Q: What does HSE06 band edges on the r2SCAN+rVV10 line-up give for a short-circuited Mo(110)/ZrO2(001)/Mo(110) capacitor with a polar Pca2_1 film (8 cation planes thick, bcc Mo strained to fit the film, abrupt single-domain model, polarization counted from cubic fluorite, with 1/2 O removed for each outermost cation at its top interface, polarized toward the top interface) (remark: this method missed its lab check)?
A: The electron barrier (interface that the polarization points away from) is 1.79 eV, the electron barrier (interface that the polarization points toward) is 1.45 eV, the hole barrier (interface that the polarization points away from) is 3.77 eV and the hole barrier (interface that the polarization points toward) is 4.11 eV.

Task: estimate the HSE06 band edges on the r2SCAN+rVV10 line-up result for a short-circuited MIM structure (insulator: wurtzite ZnO(0001), electrodes: CoAl(110)) (8 cation planes thick, CsCl-type CoAl strained to fit the film, single domain) (remark: this method missed its lab check; an interface reacted; carriers spilled into the film in r2SCAN+rVV10, so barriers and fields reflect a pinned band edge, not the interface).
Answer: electron barrier (interface that the polarization points away from) -0.55 eV, electron barrier (interface that the polarization points toward) 0.65 eV, hole barrier (interface that the polarization points away from) 3.09 eV and hole barrier (interface that the polarization points toward) 1.89 eV

Q: What does PBEsol on r2SCAN+rVV10 geometries give for an MFM capacitor at 0 V (ferroelectric: tetragonal P4mm PbTiO3 (001), both electrodes: Au (001)) (PbO-terminated, 17 cation planes, fcc-Au electrodes strained to the film, abrupt single domain) (remark: the same calculation in HSE06 missed its lab check; the electrode is strained by up to 5.7%)?
A: The electron barrier (interface that the polarization points away from) is 1.31 eV, the electron barrier (interface that the polarization points toward) is 0.31 eV, the hole barrier (interface that the polarization points away from) is 0.32 eV and the hole barrier (interface that the polarization points toward) is 1.32 eV.

Task: estimate the r2SCAN+rVV10 result for the Ag(111)/wz-ZnO(0001)/Ag(111) heterostructure under short-circuit conditions (ferroelectric: 8 cation layers, single domain, electrodes: FCC Ag strained to the ferroelectric, interfaces: abrupt) (remark: the same calculation in HSE06 missed its lab check; sensitive to the k-mesh; a band edge is near the Fermi level in r2SCAN+rVV10, so carriers may spill into the film).
Answer: electron barrier (interface that the polarization points away from) -0.01 eV, electron barrier (interface that the polarization points toward) -0.36 eV, hole barrier (interface that the polarization points away from) 1.20 eV and hole barrier (interface that the polarization points toward) 1.55 eV